Simulation summary

Task: estimate the r2SCAN on HSE06 geometries result for Si on Hf's site next to Si on Hf's site in HfO2 in Pca21 (charge -1, spin 1/2, about C1 symmetry, nucleus: Si with 3 O at 1.65 to 1.69 Å, part of the defect and with the most spin) (remark: this charge is never the stable one; the electron may be partly the host's own).
Answer: net spin on the atom (in its Voronoi cell) 0.614 electrons

Task: estimate the r²SCAN result for normal-density amorphous SiO2 prepared by bond switching with a single W interstitial (defect charge +2, energetically preferred site of each cell, arithmetic mean over cells) (remark: this method missed its lab check; the glass is a bond-switching model).
Answer: distance from W to its nearest atom 2.16 Å

Q: What does LAK on r2SCAN+rVV10 geometries give for 2H-stacked MoSe2 (P63/mmc) in which osmium substitutes for 4.17% of the molybdenum atoms (impurity density 6.7×10²⁰ cm⁻³) (bulk, neutral dopants in a periodic supercell, pristine r2SCAN+rVV10 lattice constants, C2v site symmetry, SOC neglected) (remark: not checked against measurements; another form is close in energy, and other methods may prefer it; other states lie between the host-like edges)?
A: The calculated change in the band gap on doping (between the host-like band edges) is 0.009 eV.

Task: estimate the RPBE//r2SCAN+rVV10 result for the etch step (*O)3Si(OSi(CH3)3) + H2O(g) → (*O)3Si(OH) + Si(CH3)3(OH)(g) (H2O replacing OSi(CH3)3) on amorphous SiO2 with 2.1 OSiMe3 and 2.1 OH per nm² (at the Si that starts bonded to O at 1.59, O at 1.61, O at 1.65 and O at 1.65 Å, whose 1.59 Å bond breaks, 1.45 nm² cell) (remark: not checked against measurements; one patch of a glass that a learned potential made; one site of one small amorphous model).
Answer: adsorption energy before reaction (negative if bound) 0.15 eV, reaction energy (from the separated reactants to the separated products) -0.23 eV, reaction energy (from the separated reactants to the adsorbed products, before desorption) -0.06 eV and desorption energy of the gaseous product -0.17 eV

Task: estimate the HSE06 result for Al on Zn's site next to Al on Zn's site in ZnTe in F-43m (in its lowest form at each charge) (remark: not checked against measurements).
Answer: change in formation energy at a hydrostatic volume change of -1.5% (charge 0) 25 meV, change in formation energy at a hydrostatic volume change of +1.5% (charge 0) -30 meV, change in formation energy at -2% biaxial strain in the (001) plane in the most favourable orientation (charge 0) -18 meV, change in formation energy at +2% biaxial strain in the (001) plane in the most favourable orientation (charge 0) -59 meV, change in formation energy at -1% strain under uniaxial stress along [110] in the most favourable orientation (charge 0) -12 meV and change in formation energy at +1% strain under uniaxial stress along [110] in the most favourable orientation (charge 0) -32 meV

Q: What does rev-vdW-DF2 give for an ordered monolayer of the phosphonic acid C4H11O3P (R-PO(OH)2 → RPO3H* + ½ H2, R = butyl) on bare ZrN(100) (remark: this kind of calculation missed its lab check)?
A: The packing density with the lowest energy per molecule (out of 3.18, 3.82 and 4.77) is 3.18 molecules/nm².

Q: What does r²SCAN give for C diffusion along the Σ19 (116)[1-10] symmetric tilt grain boundary in bcc Mo (remark: this method missed its lab check)?
A: The activation energy including any defect formation (along [1-10]) is 1.04 eV, the activation energy including any defect formation (along [33-1]) is 3.42 eV, the activation energy in the easiest direction minus the bulk's is -0.28 eV and the activation energy in the easiest direction minus the bulk's, plus the segregation energy is -2.78 eV.

Task: estimate the HSE06 result for Tc on C's site in C in Fd-3m (charge +1, spin 1, about Td symmetry, nucleus: C with 4 C at 1.54 Å, 3.57 Å from the atom with the most spin, mean of 6 alike).
Answer: principal ¹³C hyperfine value (smallest in size) -0.32 MHz, principal ¹³C hyperfine value (middle in size) -0.33 MHz, principal ¹³C hyperfine value (largest in size) 1.04 MHz and core-polarization part of the isotropic ¹³C hyperfine coupling -0.01 MHz

Task: estimate the rev-vdW-DF2 result for adsorbed Al(CH3)2 on RhAl(110) (mixed Al/Rh termination, Cl precoverage 5.9 nm⁻²) (1.01 nm² surface supercell).
Answer: net Bader charge on the adsorbate 1.03 e, work function change on adsorption -0.33 eV and highest harmonic wavenumber of the adsorbate 3062 cm-1

Q: What does rev-vdW-DF2 give for WOF3 adsorbed on the silicon-terminated (112) face of tetragonal WSi2 already covered with 12.9 oxygen atoms per square nanometer (1.24 nm² surface supercell) (remark: this method missed its lab check on clean surfaces; the surface itself rearranges; the layer rearranges into a higher form than its reference, and a lower one may exist; an adsorbed state may be short-lived; may include a further rebuilding of the surface)?
A: The change in adsorption energy from the clean surface (positive if weaker) is 1.39 eV.

Q: What does PBEsol (partly with r2SCAN force constants) + T-matrix and Boltzmann transport give for B on Se's site in zinc-blende ZnSe in F-43m (charge -1, 2 unpaired electrons, no free-carrier scattering, 1e20 defects/cm³) (remark: the same calculation in r2SCAN missed its lab check on dopants that give free carriers; the defect's scattering is probably a little low; leaves out scattering by the defect's spin or reorientation; from a small supercell, whose images affect the defect strongly)?
A: The lattice thermal conductivity at 200 K is 19.9 W/(m K), the lattice thermal conductivity at 400 K is 10.4 W/(m K) and the lattice thermal conductivity at 600 K is 6.77 W/(m K).

Task: estimate the r2SCAN on HSE06 geometries result for Ni on Zn's site in wurtzite ZnO in P63mc (charge 0, spin 1, about Cs symmetry, nucleus: O with 4 Zn at 1.97 to 1.98 Å, 4.97 Å from the atom with the most spin, mean of 2 alike).
Answer: quadrupole coupling eQVzz/h of ¹⁷O -0.14 MHz and net spin on the atom (in its Voronoi cell) 0.003 electrons

Q: What does harmonic transition-state theory on rev-vdW-DF2 give for the elementary step H2O* → OH* + H* on CH2CHCH2-covered Ru(0001) with 2.9 preadsorbed CH2CHCH2 per nm² (1.02 nm² surface supercell) (remark: this method missed its lab check on clean surfaces' barriers; any barrier to entering the layer is left out)?
A: The log10 of the reaction probability per collision from the gas (300 °C, if the layer doesn't block it) is -2.7.

Q: What does r²SCAN give for F-43m CdTe containing 4.5×10²⁰ cm⁻³ of Al_Cd defects (3.12% of Cd sites) (periodic doping, neutral charge state, lattice vectors held at pristine r2SCAN+rVV10 values, SOC off) (remark: not checked against measurements)?
A: The dopant scattering potential for electrons (rms matrix element times cell volume, between states 0.48 Å⁻¹ apart and 1.21 eV from the band edge) is 68 eV Å³.

Task: estimate the HSE06 on r2SCAN geometries result for an O atom (bonded to 2 In and 1 Ga; 3.52 Å from the defect) at interstitial H (charge -1; as H on metal; nearest metals Ga at 1.8 Å, In at 1.9 Å, Ga at 2.5 Å, Ga at 2.9 Å and Ga at 3.1 Å) in amorphous indium-gallium oxide (2:1 In:Ga) (remark: such values missed their lab check; a learned potential made the glass; usually not the lowest form at this charge).
Answer: quadrupole coupling C_Q of ¹⁷O 5.41 MHz

Q: What does LAK with a full core hole on r2SCAN geometries give for a random O atom in amorphous InGaZnO4 cooled from the melt at 270 K/ps (no defects introduced) (remark: such values missed their lab check; a learned potential made the glass)?
A: The scatter (1σ) of the centroid of the O K-edge absorption (over 64 sites) is 0.25 eV, the centroid of the O K-edge absorption (over 528 to 548 eV, with 1 eV broadening, calibrated to ZnO's measured peak, mean over the 3 sites where it's bonded to 2 Ga and 1 Zn) is 538.60 eV, the centroid of the O K-edge absorption (over 528 to 548 eV, with 1 eV broadening, calibrated to ZnO's measured peak, mean over the 4 sites where it's bonded to 3 Ga) is 538.70 eV, the centroid of the O K-edge absorption (over 528 to 548 eV, with 1 eV broadening, calibrated to ZnO's measured peak, mean over the 8 sites where it's bonded to 2 In and 1 Ga) is 538.40 eV, the centroid of the O K-edge absorption (over 528 to 548 eV, with 1 eV broadening, calibrated to ZnO's measured peak, mean over the 3 sites where it's bonded to 2 In, 1 Ga and 1 Zn) is 538.32 eV and the centroid of the O K-edge absorption (over 528 to 548 eV, with 1 eV broadening, calibrated to ZnO's measured peak, mean over the 3 sites where it's bonded to 2 In and 2 Zn) is 538.30 eV.